Simulation summary

Calculations on Ge2Pd2S4SeTe in Cm, monoclinic with r2SCAN+rVV10 yield a D_calc of 4.921 g/cc, a mean NN distance of 2.307 angstrom, an a of 14.52 angstrom, a b of 3.536 angstrom, a lattice parameter c of 9.540 angstrom and an angle between the a and c axes of the conventional cell of 107.3 °.
With SOGGA11, we obtain for Al incorporated on the Co sublattice in CoSn2 (cobalt distannide) in I4/mcm, tetragonal (1/8 substitution) (remark: doubtful: it includes the strain energy of another functional's geometry) an energy of substitution of 0.52 eV.
With DFT (PBEsol), we obtain for the (11-20) surface of Ag4Al3 in R-3m (7.2 Å film) a work function Φ of 4.19 eV.
Calculations on As substituting for Ge (site 1 of 5) in SnSi6C2Ge5 in P1 (1 in 10) with rev-vdW-DF2 yield a density of states within about 0.4 eV of the Fermi energy of 0.143 states/eV per atom.